Calculated properties

uncovered (0001) face of cobalt, O atom (in CH2O; bonded to C, and to 3 Co of the surface) of the adsorbed product of the step OMe* → H2C=O* + H* (earlier: OMe is adsorbed alone), coverage 1.19 per nm² | PBEsol ΔSCF on r²SCAN+rVV10 geometries (remark: not checked against measurements; the product may have lower forms) | core-level O 1s binding-energy shift (relative to O bonded to H and C in gaseous MeOH, after adding the adsorbate-free surface's work function): -2.53 eV
SiO2 layer on the 4H-SiC(1-100) surface, O atom (bonded to 1 C at 1.18 Å; bonded to the added C; 2.0 Å into the amorphous SiO2 from the interface) at interstitial C (charge -1; spin moment 1 μB; 1.1 Å into the amorphous SiO2 from the interface) in a stack | r²SCAN ΔSCF on HSE06 geometries (remark: atoms' shifts narrowly missed their lab check; one small model of the interface; the mean of any spin-split line; includes a wider rearrangement of the stack; atoms move off their sites) | oxygen 1s binding energy minus its average over the interior of the amorphous SiO2 lacking the defect: -0.70 eV
amorphous In-Ga-Zn-O (In:Ga:Zn = 1:2:1), O atom (neighbours Ga at 1.88 Å (which has 3 O), Zn at 1.89 Å (4 O), In at 2.12 Å (5 O); 3.48 Å from the defect) at an O vacancy holding one H (charge -1; as H on metal; the missing O was bonded to 1 In and 2 Ga; nearest metals Ga at 1.7 Å, Ga at 2.1 Å, Ga at 2.5 Å, In at 3.2 Å and In at 3.4 Å) | HSE06 ΔSCF on r²SCAN geometries (remark: not checked against measurements; a learned potential made the glass; metals trap two of the electrons, and in HSE06 such forms are almost never as stable as charge +1; includes a lasting rearrangement of the glass; without the cell's charged background, about 0.2 eV higher per unit of positive charge) | O 1s chemical shift in binding energy, referenced to the average of all O sites in the defect-free film: -1.00 eV
hydroxylated monoclinic HfO2(-111), with 2.3 terminal OH and 2.3 bridging OH per nm², O atom (in C2H6GaO; bonded to H and Ga, and to Hf of the surface) of the adsorbed product of the step O-GaEt2* + H2O → O-GaEt(OH)* + C2H6 (earlier: GaEt3 binds at O-H and loses Et as C2H6), coverage 0.76 per nm² | HSE06 ΔSCF on r²SCAN+rVV10 geometries (remark: not checked against measurements; the product may have lower forms) | XPS chemical shift of O 1s vs. O bonded to 2 H in H2O(g): -2.73 eV
o-Hf0.5Zr0.5O2(100)/a-SiO2 heterostructure, O atom (bonded to 1 Si at 1.58 Å and 1 Hf at 2.07 Å with an angle of 97°; 4.7 Å from the defect's centre; 0.5 Å into the amorphous SiO2 from the interface) at an O vacancy (charge -2; 3.0 Å into the orthorhombic Hf0.5Zr0.5O2 from the interface) in a stack | HSE06 ΔSCF (remark: atoms' shifts narrowly missed their lab check; one small model of the interface; the alloy is an ordered stand-in; includes this model's interface dipole) | ΔBE O 1s vs. the mean reference line in pristine orthorhombic Hf0.5Zr0.5O2: -0.51 eV
Si4O5N2-on-silicon system with (001) substrate orientation, O atom (bonded to 2 Si at 1.64 Å with an angle of 166°; 2.2 Å from the defect's centre; 0.4 Å into the amorphous Si4O5N2 from the interface) at an N vacancy (charge 0; spin moment 1 μB; 0.4 Å into the amorphous Si4O5N2 from the interface) in a stack | r²SCAN ΔSCF on HSE06 geometries (remark: atoms' shifts narrowly missed their lab check; one small model of the interface; the mean of any spin-split line) | O 1s binding energy shift with respect to the same atom without the defect: -0.06 eV
a-GaZnO (Ga:Zn = 1:2), O atom (neighbours Zn at 1.91 Å (which has 4 O), Zn at 1.92 Å (4 O), Zn at 1.99 Å (4 O), Zn at 2.05 Å (4 O); 3.51 Å from the defect) at an O vacancy holding one H (charge +1; as H on metal; the missing O was bonded to 1 Ga and 3 Zn; nearest metals Ga at 1.8 Å, Zn at 2.0 Å, Zn at 2.3 Å, Zn at 3.1 Å and Ga at 3.4 Å) | r²SCAN ΔSCF (remark: not checked against measurements; a learned potential made the glass; includes a lasting rearrangement of the glass; without the cell's charged background, about 0.2 eV higher per unit of positive charge) | O 1s chemical shift in binding energy, referenced to the average of all O sites in the defect-free film: -0.01 eV
amorphous SiO2/amorphous InGaZnO4 heterostructure, O atom (bonded to 1 H at 0.97 Å, 1 Zn at 2.11 Å and 2 In at 2.20 to 2.42 Å; bonded to the added H; 2.0 Å into the amorphous InGaZnO4 from the interface) at an O vacancy with added H and F (charge +2; 2.9 Å into the amorphous InGaZnO4 from the interface) in a stack | HSE06 ΔSCF (remark: atoms' shifts narrowly missed their lab check; one small model of the interface; includes a wider rearrangement of the stack) | oxygen 1s binding energy minus its average over the interior of the amorphous InGaZnO4 lacking the defect: 1.63 eV
amorphous In-Zn oxide (In:Zn = 5:1), O atom (neighbours In at 2.09 Å (which has 5 O), In at 2.12 Å (5 O), In at 2.24 Å (6 O), In at 2.50 Å (5 O); 2.54 Å from the defect) at interstitial H (charge -1; as H on metal; nearest metals In at 1.8 Å, In at 2.2 Å, In at 2.8 Å, In at 3.0 Å and In at 3.3 Å) | r²SCAN ΔSCF (remark: not checked against measurements; a learned potential made the glass; the structure isn't a minimum in HSE06; usually not the lowest form at this charge; without the cell's charged background, about 0.2 eV higher per unit of positive charge) | O 1s chemical shift in binding energy, referenced to the average of all O sites in the defect-free film: -0.23 eV
amorphous In-Ga-Zn-O (In:Ga:Zn = 1:4:1), O atom (of a hydroxyl; neighbours Zn at 1.91 Å (which has 4 O), In at 2.18 Å (6 O); H at 0.973 Å; 0.97 Å from the defect) at interstitial H (charge +1; as a hydroxyl; nearest metals Zn at 2.4 Å, Ga at 2.6 Å, In at 2.7 Å, Ga at 2.9 Å and Ga at 3.3 Å) | LAK ΔSCF on r²SCAN geometries (remark: a learned potential made the glass; without the cell's charged background, about 0.2 eV higher per unit of positive charge) | O 1s chemical shift in binding energy, referenced to the average of all O sites in the defect-free film: 0.91 eV
amorphous In-Ga-Zn oxide (In:Ga:Zn = 10:1:1), O atom (neighbours Ga at 1.85 Å (which has 4 O), Zn at 2.09 Å (5 O), In at 2.10 Å (4 O); 3.0 Å from the defect) at an O vacancy holding one H (charge +1; as H on metal; the missing O was bonded to 3 In and 1 Ga; nearest metals Ga at 1.9 Å, In at 2.3 Å, In at 2.5 Å, In at 2.8 Å and In at 3.5 Å) | LAK ΔSCF on r²SCAN geometries (remark: not checked against measurements; a learned potential made the glass; without the cell's charged background, about 0.2 eV higher per unit of positive charge) | O 1s chemical shift in binding energy, referenced to the average of all O sites in the defect-free film: 0.65 eV
Mo(110)/a-Al2O3/Mo(110) stack with 6.2 extra O atoms per nm², O atom (bonded to 3 Al at 1.76 to 1.83 Å; 2.5 Å from the defect's centre; 3.3 Å into the amorphous Al2O3 from the electrode's outer plane) at an O vacancy (3.7 Å into the amorphous Al2O3 from the electrode's outer plane) in a stack | r²SCAN ΔSCF (remark: atoms' shifts narrowly missed their lab check; one small model of the interface; the stack has a lower, rebuilt form; the shift's zero is unsure by a few tenths of an eV) | O 1s CLS vs. the mean BE 3–5.5 Å from the metal in defect-free a-Al2O3: 0.16 eV
amorphous In-Ga-Zn oxide (In:Ga:Zn = 2:3:1), O atom (neighbours Ga at 1.86 Å (which has 4 O), Ga at 1.87 Å (4 O), In at 2.20 Å (6 O)), defect-free, quenched sample 6 | HSE06 ΔSCF on r²SCAN geometries (remark: not checked against measurements; a learned potential made the glass) | O 1s chemical shift in binding energy, referenced to the average of all O sites in the defect-free film: 0.61 eV
bixbyite (Ia-3) In2O3 with a hydroxylated (111) face carrying bridging OH at an areal density of 3.4 nm⁻², O atom (in C4H13N2OSn; bonded to H and Sn) of the adsorbed product of the step O-Sn(NMe2)3* + H2O → O-Sn(NMe2)2(OH)* + HNMe2 (earlier: Sn(NMe2)4 binds at O-H and loses NMe2 as HNMe2), coverage 0.56 per nm² | HSE06 ΔSCF on r²SCAN+rVV10 geometries (remark: not checked against measurements; the product may have lower forms) | XPS chemical shift of O 1s vs. O bonded to 2 H in H2O(g): -4.84 eV
a-InGaO (In:Ga = 3:1), O atom (neighbours Ga at 1.85 Å (which has 4 O), In at 2.08 Å (6 O), In at 2.16 Å (6 O)), defect-free, quenched sample 6 | LAK ΔSCF on r²SCAN geometries (remark: not checked against measurements; a learned potential made the glass) | O 1s chemical shift in binding energy, referenced to the average of all O sites in the defect-free film: 0.18 eV
bare, unpassivated (10-10) AlN, O atom (bonded to C, and to Al of the surface; O-C 1.19 Å, O-surface Al 1.97 Å) of intact adsorbed CoCp(CO)2, coverage 1.08 per nm² | HSE06 ΔSCF on r²SCAN+rVV10 geometries (remark: not checked against measurements) | core-level O 1s binding-energy shift (relative to O bonded to C in gaseous CoCp(CO)2): -0.58 eV
a-InZnO (In:Zn = 1:2), O atom (of a hydroxyl; neighbours Zn at 2.05 Å (which has 4 O), In at 2.14 Å (5 O); H at 0.965 Å; 0.97 Å from the defect) at interstitial H (charge -1; as a hydroxyl; nearest metals Zn at 2.7 Å, In at 2.7 Å, Zn at 2.8 Å, Zn at 3.1 Å and Zn at 3.1 Å) | LAK ΔSCF on r²SCAN geometries (remark: a learned potential made the glass; it may ionize in a larger cell; metals trap two of the electrons, and in HSE06 such forms are almost never as stable as charge +1; includes a lasting rearrangement of the glass; without the cell's charged background, about 0.2 eV higher per unit of positive charge) | O 1s chemical shift in binding energy, referenced to the average of all O sites in the defect-free film: 1.69 eV
HfO2 on Si(110) with an interfacial SiO2 layer, O atom (bonded to 4 Hf at 2.11 to 2.66 Å; 2.2 Å from the defect's centre; 1.7 Å into the amorphous HfO2 from the SiO2/HfO2 interface nearest the channel's upper face) at an O vacancy (charge +2; 3.5 Å into the amorphous HfO2 from the SiO2/HfO2 interface nearest the channel's upper face) in a stack | PBEsol ΔSCF on HSE06 geometries (remark: atoms' shifts narrowly missed their lab check; one small model of the interface; includes a wider rearrangement of the stack; atoms move off their sites; the defect has rebonded away from its first site; a final state kept from drawing electrons into an empty level; includes this model's interface dipole) | ΔBE of O 1s (reference: mean line inside the a-SiO2 on top of the channel, defect absent): -0.89 eV | O 1s initial-state shift relative to the mean line in the amorphous SiO2 atop the channel, without the defect: 0.32 eV | final-state (screening) part of the O 1s shift relative to the mean line inside the amorphous SiO2 on the channel's upper face without the defect: -1.21 eV
Al2O3 on (0001) Al0.25Ga0.75N, O atom (bonded to 3 Al at 1.82 to 1.85 Å; 1.5 Å from the defect's centre; 3.7 Å into the amorphous Al2O3 from the interface at the Ga face (0001) of Al0.25Ga0.75N) at an O vacancy (charge +2; 2.7 Å into the amorphous Al2O3 from the interface at the Ga face (0001) of Al0.25Ga0.75N) in a stack | HSE06 ΔSCF (remark: atoms' shifts narrowly missed their lab check; one small model of the interface; the glass has partly ordered) | O 1s binding energy shift with respect to the same atom without the defect: 2.73 eV
a-GaZnO (Ga:Zn = 2:1), O atom (neighbours Ga at 1.80 Å (which has 4 O), Ga at 1.89 Å (3 O), Zn at 1.93 Å (4 O); 2.68 Å from the defect) at interstitial H (charge -1; as H on metal; nearest metals Ga at 1.6 Å, Ga at 3.3 Å, Ga at 3.4 Å, Ga at 3.5 Å and Ga at 3.5 Å) | HSE06 ΔSCF on r²SCAN geometries (remark: not checked against measurements; a learned potential made the glass; usually not the lowest form at this charge; without the cell's charged background, about 0.2 eV higher per unit of positive charge) | O 1s chemical shift in binding energy, referenced to the average of all O sites in the defect-free film: 0.08 eV
amorphous Al2O3 between TiN(001) electrodes with 5.2 more O per nm², O atom (bonded to 4 Al at 1.84 to 2.18 Å; 2.9 Å from the defect's centre; 5.0 Å into the amorphous Al2O3 from the electrode's outer plane) at an O vacancy (2.1 Å into the amorphous Al2O3 from the electrode's outer plane) in a stack | PBEsol ΔSCF on r²SCAN geometries (remark: atoms' shifts narrowly missed their lab check; one small model of the interface; the stack has a lower, rebuilt form; the shift's zero is unsure by a few tenths of an eV) | O 1s CLS vs. the mean BE 3–5.5 Å from the metal in defect-free a-Al2O3: 1.70 eV | initial-state component of the O 1s CLS vs. the mean line in defect-free a-Al2O3 at 3–5.5 Å from the metal: 1.80 eV | screening part of the O 1s XPS chemical shift, measured from the mean line position 3–5.5 Å away from the metal in amorphous Al2O3 with the defect absent: -0.10 eV
α-cristobalite SiO2(101) slab with single (Q3) silanols at a coverage of 4.9 nm⁻², O atom (in CoHO2; bonded to O and Co; accepting an H bond from O) of the adsorbed product of the step O-Co(C5H5)* + H2O2 → O-Co(OOH)* + CpH (earlier: CoCp2 binds at O-H and loses Cp as CpH), coverage 0.61 per nm² | PBEsol ΔSCF on r²SCAN+rVV10 geometries (remark: not checked against measurements; the product may have lower forms) | chemical shift ΔEb of the O 1s photoelectron line, referred to O attached to H and a second O in gas-phase H2O2: -3.04 eV
amorphous HfO2/amorphous InGa3Zn2O8 heterostructure, O atom (bonded to 3 Hf at 2.08 to 2.21 Å; 2.4 Å from the defect's centre; 1.6 Å into the amorphous HfO2 from the interface) at an O vacancy (charge 0; 1.1 Å into the amorphous HfO2 from the interface) in a stack | r²SCAN ΔSCF on HSE06 geometries (remark: atoms' shifts narrowly missed their lab check; one small model of the interface) | oxygen 1s binding energy minus its average over the interior of the amorphous HfO2 lacking the defect: 0.03 eV
HfO2-on-silicon system with (001) substrate orientation, O atom (bonded to 1 Si at 1.64 Å and 2 Hf at 2.26 to 2.39 Å; 3.0 Å from the defect's centre; 1.4 Å into the amorphous HfO2 from the interface) at an O vacancy with added F (charge +1; 0.5 Å into the amorphous HfO2 from the interface) in a stack | PBEsol ΔSCF on HSE06 geometries (remark: atoms' shifts narrowly missed their lab check; one small model of the interface) | O 1s binding energy shift with respect to the same atom without the defect: 0.28 eV | initial-state contribution to the O 1s core-level shift relative to the same atom without the defect: 0.31 eV | final-state (screening) contribution to the O 1s binding energy shift relative to the same atom in the defect-free structure: -0.03 eV
amorphous In-Ga-Zn-O (In:Ga:Zn = 3:2:1), O atom (neighbours Ga at 1.91 Å (which has 5 O), Zn at 1.97 Å (4 O), Ga at 1.98 Å (4 O), In at 2.23 Å (6 O); 2.34 Å from the defect) at an O vacancy (charge 0; the missing O was bonded to 1 In, 2 Ga and 1 Zn; nearest metals In at 1.6 Å, Ga at 1.6 Å, Ga at 2.7 Å, Zn at 3.1 Å and Ga at 3.2 Å) | r²SCAN ΔSCF (remark: not checked against measurements; a learned potential made the glass; the structure isn't a minimum in HSE06) | O 1s chemical shift in binding energy, referenced to the average of all O sites in the defect-free film: 0.31 eV
ordered Hf0.5Zr0.5O2 [Pc, No. 7], pair made of a H interstitial defect and Sr substituting for Hf (H_i–Sr_Hf), polar orthorhombic phase, Hf and Zr in alternate (001) planes, charge -1, atom: O with 1 Zr at 1.99 Å, 1 Hf at 2.02 Å and 1 Sr at 2.26 Å, 2.3 Å from the defect | r²SCAN ΔSCF (remark: such values missed their lab check) | O 1s core-level shift relative to the same site in the perfect crystal: -0.64 eV | O 1s core-level binding energy shift relative to the average over O sites in the perfect crystal: -0.86 eV | O 1s BE shift due to initial-state effects, relative to the same lattice site in the pristine bulk: -0.69 eV | core-hole screening component of the oxygen 1s XPS chemical shift vs. the same crystallographic site in the defect-free crystal: 0.05 eV
amorphous In-Ga-Zn-O (In:Ga:Zn = 5:1:6), O atom (of a hydroxyl; neighbours Zn at 1.96 Å (which has 4 O), Zn at 1.99 Å (4 O), In at 2.18 Å (4 O); H at 1.008 Å; 1.01 Å from the defect) at interstitial H (charge +1; as a hydroxyl; nearest metals Zn at 2.4 Å, Zn at 2.4 Å, In at 2.6 Å, Ga at 2.7 Å and In at 2.9 Å) | r²SCAN ΔSCF (remark: a learned potential made the glass; without the cell's charged background, about 0.2 eV higher per unit of positive charge) | O 1s chemical shift in binding energy, referenced to the average of all O sites in the defect-free film: 1.95 eV
amorphous SiO2 between Ru(0001) electrodes with 1.1 more O per nm², O atom (bonded to 1 Nb at 1.98 Å and 3 Ru at 2.14 to 2.20 Å; bonded to the added Nb; 1.5 Å outside the electrode's outer plane) at Nb on Si's site (2.5 Å into the amorphous SiO2 from the electrode's outer plane) in a stack | r²SCAN ΔSCF (remark: atoms' shifts narrowly missed their lab check; one small model of the interface; the shift's zero is unsure by a few tenths of an eV) | O 1s CLS vs. the mean BE 3–5.5 Å from the metal in defect-free a-SiO2: -1.84 eV
nitrided SiO2 on (001) silicon, O atom (bonded to 2 Si at 1.62 Å with an angle of 131°; 3.5 Å from the defect's centre; 2.0 Å into the amorphous SiO2 from the interface) at a Si dangling bond (backed by three Si) with added Cl (charge 0; 0.4 Å into the Si from the interface) in a stack | r²SCAN ΔSCF on HSE06 geometries (remark: atoms' shifts narrowly missed their lab check; one small model of the interface) | oxygen 1s binding energy minus its average over the interior of the amorphous SiO2 lacking the defect: -0.34 eV
layer of (001)-oriented m-HfO2 with an amorphous SiO2 underlayer, O atom (bonded to 3 Si at 1.77 to 1.88 Å; 2.2 Å from the defect's centre; 2.6 Å into the amorphous SiO2 from the interface) at an O vacancy (charge +2; 4.6 Å into the amorphous SiO2 from the interface) in a stack | r²SCAN ΔSCF on HSE06 geometries (remark: atoms' shifts narrowly missed their lab check; one small model of the interface) | O 1s binding energy shift with respect to the same atom without the defect: 3.09 eV
amorphous Al2O3/amorphous In3GaZn2O8 heterostructure, O atom (bonded to 1 C at 1.30 Å and 1 In at 2.22 Å with an angle of 110°; bonded to the added C; 1.4 Å into the amorphous In3GaZn2O8 from the interface) at C on O's site with added H (charge +7; 0.6 Å into the amorphous In3GaZn2O8 from the interface) in a stack | PBEsol ΔSCF on HSE06 geometries (remark: atoms' shifts narrowly missed their lab check; one small model of the interface; includes a wider rearrangement of the stack; an unsure alignment; atoms move off their sites) | O 1s binding energy shift with respect to the same atom without the defect: 2.19 eV | initial-state contribution to the O 1s core-level shift relative to the same atom without the defect: 1.01 eV | final-state (screening) contribution to the O 1s binding energy shift relative to the same atom in the defect-free structure: 1.18 eV
ZrSiO4 [I41/amd, No. 141], pair made of an O-site vacancy and N substituting for O (VO–NO), charge -1, atom: O with 1 Si at 1.64 Å and 2 Zr at 2.10 to 2.31 Å, 2.5 Å from the defect | HSE06 ΔSCF on r²SCAN geometries (remark: such values missed their lab check) | O 1s binding energy shift with respect to the pristine bulk: -0.63 eV